crystal  symmetry  case  theory  remark  result
ordered Hf<sub>0.5</sub>Zr<sub>0.5</sub>O<sub>2</sub>  Pc, monoclinic  Si dopant on a Hf site, net magnetization 0 μB (q = 0), 1 μB (q = -1), metastable geometry for q = -1  DFT-HSE06  it has rearranged away from the named sites  transition level above valence band (0/-1) 5.26 eV; transition level below conduction band (0/-1) 0.35 eV
monoclinic ZrO<sub>2</sub>  -  complex formed by a Sc dopant on a Zr site and a Cl dopant on an O site, lowest-energy structure taken separately for each charge  DD-r2SCAN  its two charges lie on unlike sites or axes; not checked against measurements  transition level above valence band (+2/0) 1.18 eV; pressure coefficient of the transition level's height above the valence band (+2/0) -5 meV/GPa; pressure coefficient of the transition level's depth below the conduction band (+2/0) 7 meV/GPa
monoclinic HfO<sub>2</sub>  P2<sub>1</sub>/c, monoclinic  complex formed by a Zr dopant on a Hf site and a F dopant on an O site, lowest-energy structure taken separately for each charge  DFT-HSE06  its two charges lie on unlike sites or axes; not checked against measurements  transition level above valence band (+1/0) 5.19 eV; pressure coefficient of the transition level's height above the valence band (+1/0) 14 meV/GPa; pressure coefficient of the transition level's depth below the conduction band (+1/0) -13 meV/GPa
corundum (Al<sub>2</sub>O<sub>3</sub>)  -  As dopant on an O site, net magnetization 0 μB (q = +3), 1 μB (q = +2), metastable geometry for q = +2  HISS  it has rearranged away from the named sites; one charge is never the lowest (negative U); this method missed its lab check  transition level above valence band (+3/+2) 5.17 eV; transition level below conduction band (+3/+2) 4.28 eV